crystal, space group, system, theory, remark, result
reaction H₂* + O* → OH* + H* on W(110), -, -, optB88-vdW//rev-vdW-DF2, the same calculation in rev-vdW-DF2 missed its lab check, activation energy relative to the separately adsorbed reactants 1.05 eV
"amorphous mixed oxide of indium, gallium and zinc in the atomic proportions 3:1:2", -, H on metal at interstitial H (charge -1), r2SCAN, "such values missed their lab check, which had only other elements; a learned potential made the glass; some sites aren't minima in HSE06; some sites include a lasting rearrangement of the glass; most sites probably have a lower form", "avg. absolute ²H QCC (C_Q, 22 sites) 0.059 MHz; smallest absolute ²H quadrupole coupling constant C_Q among 22 sites 0.026 MHz; ²H nuclear quadrupole coupling constant C_Q (absolute value, maximum over 22 sites) 0.078 MHz; standard deviation (1σ) of the magnitude of the ²H quadrupolar coupling constant C_Q over 22 sites 0.013 MHz; size of the quadrupole coupling C_Q of ²H (mean over the 3 sites where it's bonded to 1 In) 0.058 MHz; size of the quadrupole coupling C_Q of ²H (mean over the 4 sites where it's bonded to 1 In and 1 Ga) 0.067 MHz"
"3-hexyne adsorbed on 4H-SiC(0001), with one OH on each top Si atom", -, "coverage 1.02 per nm², intact", r²SCAN+rVV10, an idealized termination, "E_def(surface) 0.03 eV; molecular deformation energy on adsorption 0.00 eV; E_int between the deformed adsorbate and surface -0.55 eV; ΔEc,nl on adsorption (nonlocal dispersion term) -0.35 eV"
substrate-free alpha-Ga₂O₃ film (R3̄c corundum) with (112̄0) orientation and 5 layers of cations, -, "indices based on a 5.0 × 5.0 × 13.4 Å unit cell, bare surfaces", r²SCAN+rVV10, not checked against measurements, "effective coordination number in cation layer 1 from the surface, averaged over both faces 4.3; effective coordination number in cation layer 2 from the surface, averaged over both faces 5.3; effective coordination number in cation layer 3 from the surface, averaged over both faces 5.7"
[WO₃(O₂)]²⁻ dianion in the aqueous phase, -, "roughly trigonal bipyramidal, singlet, ligand bound by 2 O; ligand, in any protonation state: peroxide", B3LYP-D4/C-PCM with no outer waters, -, highest harmonic vibrational frequency 915 cm^-1
Sn on In's site near the interface of amorphous HfO2 on amorphous In2O3, -, 0.3 Å into the amorphous In2O3 from interface 1, TASK, one site in one model; shallow levels aren't counted, stable charge state across the a-In₂O₃ band gap 1 e
a-LaAlO₃, -, "reaction La-O + HF → La-F + H-O of one molecule with one La-O bond, one site picked for a low TS, d(La–O) = 2.79 Å, CN(attacked La) = 6 O, CN(leaving O) = 4 La, ∠La–O–La = 87°, 127°, 130° to the bond", PBE0-D3(BJ) on r²SCAN+rVV10 geometries, a learned potential made the glass; the molecule falls apart with no barrier; the attacked bond doesn't fully break, computed product-state energy gap of the cell at the Gamma point 6.14 eV
Si(110) surface covered with adsorbed chlorine, -, "reaction PH3(g) + Cl* → PH2* + HCl(g) (exchange with a surface group; the two bonds swap partners) at a surface Si atom, 1.25 nm² surface cell", rev-vdW-DF2//r²SCAN+rVV10, not checked against measurements; includes the strain of a crowded layer, "reactant adsorption energy (negative if bound) -0.17 eV; reaction energy after desorption of the gaseous product, relative to the separated reactants 0.45 eV; ΔE_rxn from the separated reactants to the adsorbed products, prior to desorption 0.26 eV; E_des of the gaseous product 0.20 eV"
"wurtzite AlN with Mg and Hf substituting for 12.5% and 12.5% of all cations, respectively, and occupying entire [0001] cation columns", -, "no external stress, supercell composition Al₃₆Mg₆Hf₆N₄₈", PBEsol, the same calculation in r2SCAN+rVV10 missed its lab check, k_t² 13.5 %
Cu, No. 225, "substitutional-interstitial Mg-B pair (Mg on the Cu site), 108-site supercell, pair separation 4.07 Å, 1 common host neighbor, B coordinated by 6 Cu", r2SCAN, not checked against measurements; the lone B has another site of nearly the same energy; may not be converged with the k-mesh, binding energy (positive for attraction) 0.004 eV
the gas-phase dissociative electron attachment e⁻ + Ir(acac)(CO)2 → Ir(CO)2⁻ + acac, -, acac: acetylacetonato, PBE0-D3(BJ)//ωB97X-D3(BJ), not checked against measurements, thermochemical threshold at 0 K 2.48 eV
a free-standing (100) film of 2 cation layers cut from polar orthorhombic (Pca21) Hf0.5Zr0.5O2, -, "polar axis c, Hf and Zr in alternate planes, with 2 H2O taken up on each face per 26 Å² cell", one-shot HSE06 on r²SCAN+rVV10 orbitals and geometries, this method missed its lab check; sensitive to the arrangement of H; the k-mesh can miss a band edge, ionization energy (IE) from the bulk VBM at the face with positive polarization charge 6.77 eV; bulk-referenced ionization potential of the negatively polarized surface 6.94 eV
the reaction CH2CHC* → CHCHC* + H* on Ru(10-11), -, -, RPBE//rev-vdW-DF2, not checked against measurements, energy of reaction with all species adsorbed separately -0.31 eV
transition state of the gas-phase abstraction Ru(PhEt)(chd) + OH → Ru(cyclo[CH2CHCHCHCHCH])(PhEt) + H2O, -, "doublet path; PhEt: ethylbenzene, chd: 1,3-cyclohexadiene", ωB97X-D3(BJ), -, breaking C–H bond length 1.38 angstrom; C-H Mayer bond order (breaking bond) 0.50; incipient O–H bond distance 1.21 angstrom; MBO of the forming O–H bond 0.47
amorphous In-Ga-Zn oxide (In:Ga:Zn = 5:1:3), -, "O atom (bonded to 2 In and 2 Zn; 3.54 Å from the defect) at interstitial H (charge -1; as H on metal; nearest metals In at 1.8 Å, Zn at 1.9 Å, In at 2.3 Å, Ga at 2.5 Å and Zn at 3.4 Å)", r2SCAN, "such values missed their lab check; a learned potential made the glass; usually not the lowest form at this charge; the sign means little, as η is near 1", ¹⁷O C_Q 2.36 MHz; asymmetry parameter of the nuclear quadrupole interaction 0.94
one Sn atom filling a single Ta vacancy 4.2 Å beneath the Si-terminated (101̄2) facet of TaSi₂, -, -, rev-vdW-DF2, "metastable, as a structure with a displaced host atom lies lower", vertical position of Sn above the clean surface's outermost atoms -4.00 angstrom; Sn offset from the lattice site 0.15 angstrom; Sn–Si NN distance 2.72 angstrom; Sn–Ta NN distance 3.03 angstrom; Bader effective charge of Sn 0.32 e; maximum atomic displacement d_max in the host 0.34 angstrom
a-GaZnO (Ga:Zn = 1:2), -, "O atom (bonded to 4 Zn; 3.61 Å from the defect) at interstitial H (charge -1; as H on metal; nearest metals Ga at 1.5 Å, Zn at 2.2 Å, Zn at 2.3 Å, Zn at 2.9 Å and Zn at 3.4 Å)", HSE06 on r²SCAN geometries, such values missed their lab check; a learned potential made the glass; usually not the lowest form at this charge, ¹⁷O C_Q -2.17 MHz
a-InZnO (In:Zn = 2:1), -, "O atom (neighbours Zn at 1.97 Å (which has 4 O), In at 2.09 Å (3 O), In at 2.31 Å (6 O), In at 2.40 Å (5 O); 3.37 Å from the defect) at an O vacancy holding one H (charge 0; as H on metal; the missing O was bonded to 3 In; nearest metals In at 1.7 Å, Zn at 2.4 Å, In at 2.5 Å, Zn at 2.5 Å and Zn at 3.2 Å)", HSE06 on r²SCAN geometries, a learned potential made the glass; the structure isn't a minimum in HSE06; it may ionize in a larger cell; this form is never the stable one in HSE06, s-channel spin population in the atom's projector augmented-wave sphere 0.003 electrons; α minus β p-electron population in the atom's PAW sphere 0.064 electrons
gaseous PH(NH2)⁻, -, "singlet, anion of: amidohydridophosphorus", ωB97X-D3(BJ), -, distance between the central P atom and a coordinating H atom 1.446 angstrom; r(P-N) 1.798 angstrom; H-P-N bond angle 100 °
polar orthorhombic Hf₀.₅Zr₀.₅O₂ (space group 29) with cation-site Sc at 12.5% and compensating O vacancies on 3.12% of the O sublattice, -, "(001) layer strained biaxially by -2%, random alloy modelled by a single Hf₁₄Zr₁₄Sc₄O₆₂ SQS, no domain walls, long axis as 1 and polarization direction as 3, fluorite taken as the nonpolar reference", r2SCAN, not checked against measurements; the polar phase is strongly distorted; functionals disagree widely, piezoelectric stress coefficient e33 1.27 C/m2
gas-phase reaction SbH2Br → SbH2 + Br, -, -, PBE0-D3(BJ), -, Sb-Br internuclear distance to the outgoing ligand in the undissociated reactant 2.512 angstrom; total Wiberg-Mayer bond order to the leaving ligand 0.90; relaxed force constant of the dissociating bond 181 N/m; atoms-in-molecules (AIM) charge on the leaving ligand in the reactant -0.49 e; electronic dissociation energy with fragments kept at their geometries in the reactant 287 kJ mol⁻¹
one Pt atom filling a single Ru vacancy 1.3 Å beneath the Al-terminated (100) facet of RuAl, -, -, rev-vdW-DF2, this method missed its lab check on pure metals, "substitution energy E_sub (Pt on the Ru site, elemental solid reference states) -0.92 eV; E_seg (vs. equivalent site 4.3 Å deep, negative when this site is preferred) 0.46 eV"
an extra Al atom in amorphous Y2Si2O7, -, "charge +3, Fermi level at mid-gap, mean over cells' lowest sites", PBEsol on r²SCAN geometries, not checked against measurements; a learned potential made the glass, formation energy in the Al-rich limit (bulk Al reference) -3.04 eV; E_sol (ref. free Al atom) -6.84 eV
low-density a-InGaZnO₄ model with ρ = 4.75 g·cm⁻³, -, "In atom (neighbours O at 2.08, 2.15, 2.17, 2.35 and 2.46 Å; nearest metal Ga at 2.96 Å; 2.09 Å from the defect) with the most spin in its sphere at an O vacancy (charge +1; the missing O was bonded to 2 In, 1 Ga and 1 Zn; nearest metals Ga at 2.1 Å, In at 2.1 Å, Zn at 2.6 Å, In at 2.6 Å and Zn at 3.5 Å)", r2SCAN, a learned potential made the glass; this form is never the stable one in HSE06, s-channel spin population in the atom's projector augmented-wave sphere 0.064 electrons; α minus β p-electron population in the atom's PAW sphere 0.033 electrons; spin-up minus spin-down d occupation in the atom's PAW sphere 0.008 electrons
gas-phase reaction GeH2(PMe3) → GeH2 + PMe3, -, -, ωB97M-V//PBE0-D3(BJ), not checked against measurements, "bond dissociation enthalpy (BDE) at 298 K 134.9 kJ mol⁻¹; ΔG (298 K, 1 bar) 93 kJ mol⁻¹; ΔG (500 K, 1 bar) 65 kJ mol⁻¹; ΔG (700 K, 1 bar) 37 kJ mol⁻¹"
the Zr vacancy on Si/Zr-terminated C49 ZrSi2(001), -, ideal cut, r²SCAN + transition-state theory with r²SCAN vibrations, "this method missed its lab check on pure metals' adatoms; its lowest form is Si vacancy plus Si on Zr's site; a lower path may exist; a lower form of the defect may exist; may not be converged with the cell's size; this ideal face wouldn't be stable in equilibrium; an unusually large prefactor, for which the harmonic approximation is untested", "log10 D_defect (cm²/s) at 300 °C, ∥ [100] -20.9; decimal logarithm of the thickness-weighted surface mass diffusivity δD in cm³/s at 100 °C, [100] direction, in the stoichiometric crystal -43.5; decimal logarithm of the thickness-weighted surface mass diffusivity δD in cm³/s at 300 °C, [100] direction, in the stoichiometric crystal -31.0; decimal logarithm of the thickness-weighted surface mass diffusivity δD in cm³/s at 400 °C, [100] direction, in the stoichiometric crystal -27.5"
"methylated amorphous SiO2 (a model of SiOCH), with 2.8 Si-CH3 and 1.4 OH per nm²", -, "reaction pyrrole → NC4H4* + H* (by N-H scission, opening one of the surface's Si-O bonds), 1.45 nm² cell, gas at 10 Pa", transition-state theory on ωB97M-V//r²SCAN+rVV10, r2SCAN+rVV10 missed its lab check on sticking probabilities; one patch of a glass that a learned potential made; the slab may have a lower form; with estimated vibrations, "log10 of the surface reaction rate constant relative to the adsorbed state, k in s⁻¹, T = 250 °C -8.6"
C, No. 227, "I at a substitutional site (IC), q = +1", PBEsol, "from a small supercell, whose images affect the defect strongly; the force constants are rough", force constant k of the I–C stretch (3 nearest C atoms) 21.0 eV/Å²; k_stretch(I–C) for the 4th nearest C 18.3 eV/Å²
"wurtzite Al₀.₆₇Sc₀.₃₃N:C,O (4.17% C and 4.17% O on an anion-site basis)", -, "zero pressure, one Al₃₂Sc₁₆C₂N₄₄O₂ SQS", HSE06, -, "basal-plane static dielectric constant at fixed strain 9.37; c-axis static dielectric constant, strain-clamped 13.94"
acac adsorbed on Al/Ni-terminated NiAl(110) precovered with 6.4 O per nm², -, "0.94 nm² cell, acac: acetylacetonate", r²SCAN+rVV10//rev-vdW-DF2, the same calculation in rev-vdW-DF2 missed its lab check on clean surfaces; the search may have missed a lower arrangement of the layer, "formation energy referenced to gas-phase CH₄, H₂O and H₂ 4.19 eV; ΔΔE_ads vs. clean surface (positive = weaker binding) -0.43 eV"
"F/θ-CuAl₂(110) (Al termination, 1 adatom/cell)", -, "cut with its top layer 1.35 Å above the next (Al) layer, termination variant 1, 163 Å² surface cell", PBEsol + Boltzmann transport, the same calculation in r2SCAN missed its lab check on pure metals, "1 − p, with p the Fuchs specularity parameter (0 for specular reflection) 0.466; ⟨Δρ·d⟩ per surface, average over current directions, thick film 5.82 μΩ cm nm; resistivity size-effect coefficient per surface, Δρ × t, thick-film limit, transport along [001] 5.05 μΩ cm nm; resistivity size-effect coefficient per surface, Δρ × t, thick-film limit, transport along [11̄0] 6.60 μΩ cm nm; diffuse scattering cross section per defect 14.6 Å²; Δ(ρd) at 1 defect/nm², relative to the clean surface 1.83 μΩ cm nm"
the gas-phase ion-pair formation e⁻ + IrCp(CO)(PF3) → IrCp(CO)⁺ + PF3⁻ + e⁻, -, -, B2GP-PLYP-D3(BJ)//ωB97X-D3(BJ), not checked against measurements, thermochemical threshold at 0 K 10.52 eV